Calculated properties

## CH3 adsorbed on Rh(100)
rev-vdW-DF2 results
remark: this method missed its lab check
binding energy to the surface (negative if bound): -2.21 eV
formation energy referenced to gas-phase CH$_4$ and H$_2$: 0.25 eV

## α-PdCl$_2$(110), reaction Pd* + 2 Cl* + PEt3(g) → Pd vacancy + PdCl2(PEt3)(g) at a top Pd atom (originally bonded to 4 Cl), 1.55 nm² supercell
rev-vdW-DF2//r²SCAN+rVV10 results
remark: not checked against measurements
ΔE$_{rxn}$ per atom removed (overall reaction): 1.40 eV

## cleavage of the Si–Si bond in the Si cluster model SiH(SiH$_3$)$_2$-SiH$_3$ by aqueous F⁻, no explicit water beyond the model, etchant concentration 1 mol·L⁻¹, associative mechanism
B3LYP-D4/C-PCM results
remark: this method missed its lab check; rough, as its top isn't a saddle; with so few waters the barrier may be far off
rise in G at 25 °C evaluated between the same two points as the ωB97M-V barrier: 64.8 kJ mol⁻¹

## ZrSiO4 in I41/amd, Cr on Si's site
r²SCAN with HSE06 band edges results
remark: this method missed its lab check on levels
zero-phonon line (ZPL) for electron capture at q = +1: 4.06 eV
lattice relaxation energy for electron capture by the +1 charge state: 0.95 eV
mean phonon energy E$_{ph}$ for capture of an electron by the +1 charge state: 97 meV
lower-bound estimate of the Huang–Rhys parameter S for electron trapping in charge state +1: 9.8
classical barrier for nonradiative electron capture in the +1 charge state: 2.55 eV
emission bandwidth at 300 K for electron capture by a center of charge +1: 0.73 eV

## In-Zn-O in the amorphous phase (In:Zn at. ratio 1:3), O atom (bonded to 4 Zn; 3.72 Å from the defect) at interstitial H (charge +1; as a hydroxyl; nearest metals Zn at 2.3 Å, Zn at 2.4 Å, Zn at 2.5 Å, Zn at 2.8 Å and In at 3.3 Å)
LAK on r²SCAN geometries results
remark: such values missed their lab check; a learned potential made the glass; includes a lasting rearrangement of the glass
C_Q (e²qQ/h) of ¹⁷O: -1.37 MHz

## NbC in Fm$\bar{3}$m, migration of the Ni interstitial
HSE06 on r²SCAN geometries results
remark: not checked against measurements; a hybrid on so coarse a k-mesh is unreliable in a metal
E$_m$ (3D): 2.55 eV

## AlTi$_2$C in P6$_3$/mmc, migration of the Mg interstitial
r2SCAN results
Mg magnetic moment at the saddle point: 0 μ_B
defect relaxation volume in the saddle-point configuration: 16.4 Å³
minimum Mg-Al distance at the transition state: 2.41 Å
minimum Mg-Ti distance at the transition state: 2.81 Å

## amorphous In-Zn oxide (In:Zn = 1:5), O atom (neighbours Zn at 1.89 Å (which has 4 O), Zn at 1.92 Å (4 O), Zn at 1.96 Å (4 O), Zn at 2.04 Å (5 O); 3.36 Å from the defect) at an O vacancy (charge +2; the missing O was bonded to 4 Zn; nearest metals Zn at 1.7 Å, Zn at 2.1 Å, Zn at 2.9 Å, Zn at 2.9 Å and Zn at 3.0 Å)
r²SCAN with a full core hole results
remark: such values missed their lab check; a learned potential made the glass
O K-edge NEXAFS onset shift referenced to the same atom without the defect: -0.28 eV
shift of the intensity-weighted mean energy of the O K-edge absorption vs. the same atom with the defect absent: 0.35 eV

## the reaction SiFI3* → SiI3* + F* on Si-terminated ZrSi2(021) (axes c < a < b)
harmonic transition-state theory on rev-vdW-DF2 results
remark: this method missed its lab check on barriers; the path may rise further; only an estimate, as no saddle converged; further bonds break past the saddle
log₁₀ of the forward rate constant k$_f$ (s⁻¹) at 200 °C: 11.9
log₁₀ of the forward rate constant k$_f$ (s⁻¹) at 300 °C: 12.0
log₁₀ of the forward rate constant k$_f$ (s⁻¹) at 400 °C: 12.0
log10 of the reverse rate constant in s⁻¹ at 300 °C, per site at unit coverages: 2.7
log10 of the reaction probability per gas-surface collision at 300 °C: 0.0

## TaP in I41md, free-standing 2.85 nm thick (001) film, 20 atomic layers, unlike faces with the top one Ta-terminated
PBEsol on rescaled r²SCAN geometries results
remark: not checked against measurements
energy per atom relative to the bulk crystal at 0 K: 0.187 eV per atom
energy relative to bulk, normalised to the nominal surface area (T = 0 K): 2.75 J/m²

## Ti substituting for Al at the coincidence interface of NiAl(110) with N-terminated wurtzite AlN(000-1), substituting on the most compressed Al site, one solute atom per 0.93 nm², matched at 8:11 surface cells, rotated by 12.4°, AlN strained by 3.7% and -2.7%
r2SCAN results
remark: not checked against measurements; an idealized interface, with no sites tried inside the AlN
segregation energy E$_{seg}$ (zero: solute substituting in bulk NiAl, negative: bound): -0.84 eV

## CaF2 in Fm-3m, interstitial Ag
HSE06 results
remark: a lower state may be missing; the guest may have taken a host atom's site; less sure for a partly filled d or f shell; the host's gap may be too narrow; this method missed its lab check
(+1/-1) transition level above the valence band: 7.47 eV
(+1/-1) transition level below the conduction band: 1.97 eV

## cyclo[CH(SiI$_2$)CHCHCHCH]* → (Cp)* + SiI$_2$* on the Si/Ti-terminated C54-TiSi$_2$(131) surface (axes a < b < c)
rev-vdW-DF2 results
remark: not checked against measurements
ΔE$_{rxn}$ (species adsorbed separately): -0.70 eV

## ZnGaInO$_4$ in P2/m, Al replacing Zn paired with Li replacing Zn, Ga and Zn ordered in rows, charge +1, spin 1/2, about C1 symmetry, nucleus: Zn with 4 O at 1.96 to 2.04 Å, 2.04 Å from the atom with the most spin
HSE06 results
⁶⁷Zn quadrupolar coupling constant C$_Q$: 14.1 MHz
EFG asymmetry parameter η: 0.41
atomic spin population (Voronoi partitioning): -0.002 electrons
site-projected net spin of s character (PAW sphere): -0.003 electrons
integrated p spin density inside the atomic PAW sphere: -0.005 electrons
d-orbital spin population in the atom's PAW sphere: 0.007 electrons

## an Al vacancy near the interface of Al2O3 on Al0.25Ga0.75N(0001), 3.4 Å into the Al0.25Ga0.75N from interface 1, the Ga face, (0001), of Al0.25Ga0.75N against Al2O3, at a site bonded to 4 N
HISS results
remark: one site in one model; the same calculation in HSE06 missed its lab check
effective correlation energy U for defect charge q = -1: 0.52 eV
effective correlation energy U for defect charge q = -2: 0.64 eV

## hafnon (HfSiO$_4$), Al replacing Si paired with Ti replacing Hf, charge -1, Cs symmetry, local vibrational mode: the highest of 2, in a phonon gap
r2SCAN results
proportion of the vibrational mode's kinetic energy carried by an O neighbour 1.73 Å away from the Al of the defect (greater share of 2 such neighbours): 0.32
fraction of the mode's kinetic energy on an O atom 1.73 Å from the defect's Al (smaller fraction of 2 such atoms): 0.31
mode kinetic energy fraction on the defect Al: 0.20

## 4H-SiC, Mg replacing Si paired with a Si antisite on the C site, h site of Si, k site of C, net magnetization 2 μB in the +2 charge state and 1 μB in the +1 charge state, +2 charge state in a metastable structure
DD-r²SCAN results
remark: it has rearranged away from the named sites; one charge is never the lowest (negative U); such values missed their lab check
emission bandwidth at 0 K for electron capture by a center of charge +2: 0.41 eV

## amorphous Ga$_2$O$_3$ (a-Ga$_2$O$_3$), O atom (bonded to 3 Ga; 3.49 Å from the defect) at an O vacancy holding two H (charge 0; as two H on metals; the missing O was bonded to 3 Ga; nearest metals Ga at 1.8 Å, Ga at 1.9 Å, Ga at 2.0 Å, Ga at 2.8 Å and Ga at 3.2 Å)
LAK on r²SCAN geometries results
remark: such values missed their lab check; a learned potential made the glass
C_Q (e²qQ/h) of ¹⁷O: 6.95 MHz

## Ge(111) surface with each topmost Ge atom bonded to one H atom, etch step (*Ge)3GeH + Br2(g) → (*Ge)2GeHBr + *GeBr (Br2 breaking the Ge-Ge back bond), cell area 1.25 nm²
r²SCAN+rVV10 results
remark: its k-points omit Γ, so the gap may be too wide
highest occupied orbital energy of the initial slab on the absolute vacuum scale: -4.69 eV
energy of the lowest unoccupied state of the initial slab, referenced to vacuum: -3.21 eV

## elementary step SiH$_3$Cl* → SiH$_3$* + Cl* on tetragonal WSi$_2$(112) (Si termination) with CH$_3$ pre-adsorbed at 4.8 per nm², supercell area of 1.24 nm²
RPBE//rev-vdW-DF2 results
remark: the barrier may be too high, as the path starts above the reactants' lowest state; the surface itself rearranges; the layer rearranges into a higher form than its reference, and a lower one may exist; DFT didn't follow the whole path; the reactant is unbound in this method, so this means little
E$_a$ from the adsorbed reactant: 2.34 eV

## amorphous Si$_3$N$_4$ surface with 4.3 F/nm² and 4.3 NH/nm², etch step (*N)2(*NH)SiF + HF(g) + HF(g) → (*N)(*NH)SiF2 + *NH + HF(g) (HF breaking the Si-N back bond (to *N), with a second HF as the proton's relay), fourfold-coordinated Si, initially 1.59 Å from F and 1.69/1.80/1.84 Å from its N neighbors, 1.80 Å bond dissociates, 1.16 nm² simulation cell
HSE06-D3(BJ)//r²SCAN+rVV10 results
remark: not checked against measurements; a better way to the gas may need less; a ligand bridges two atoms, which the equation doesn't show; its edge-sharing tetrahedra may be unusually reactive; one patch of a glass that a learned potential made; one site of one small amorphous model; the surface is metastable, as it has a lower form
desorption energy of the gas-phase product: 0.50 eV

## gaseous RuH(PF3), name: hydrido(trifluorophosphine)ruthenium
G0W0@ωB97X-D3(BJ)//ωB97X-D3(BJ) results
remark: not checked against measurements
BE of occupied level 1 (levels counted from the highest, degeneracies grouped): 7.9 eV
BE of occupied level 2 (levels counted from the highest, degeneracies grouped): 8.4 eV
BE of occupied level 3 (levels counted from the highest, degeneracies grouped): 8.5 eV
BE of occupied level 4 (levels counted from the highest, degeneracies grouped): 8.8 eV
BE of occupied level 5 (levels counted from the highest, degeneracies grouped): 9.3 eV
BE of occupied level 6 (levels counted from the highest, degeneracies grouped): 11.4 eV

## otherwise clean Si(001)-2×1, reaction CH3* + H* → CH4(g) (recombinative desorption) at facing atoms of two dimer rows (Si-CH3 and Ge-H), cell area 2.36 nm²
r²SCAN+rVV10 results
remark: a bare dimer is flat rather than buckled in some state; its k-points omit Γ, so the gap may be too wide
E$_{LUMO}$ of the reacted slab vs. vacuum (any gas-phase product removed): -4.75 eV

## Ga-Zn-O in the amorphous phase (Ga:Zn at. ratio 1:2), O atom (bonded to 4 Zn; 2.93 Å from the defect) at interstitial H (charge -1; as H on metal; nearest metals Zn at 1.7 Å, Zn at 1.8 Å, Zn at 2.7 Å, Zn at 3.0 Å and Zn at 3.3 Å)
r2SCAN results
remark: such values missed their lab check; a learned potential made the glass; usually not the lowest form at this charge; includes a lasting rearrangement of the glass
C_Q (e²qQ/h) of ¹⁷O: 1.87 MHz
EFG asymmetry parameter η: 0.47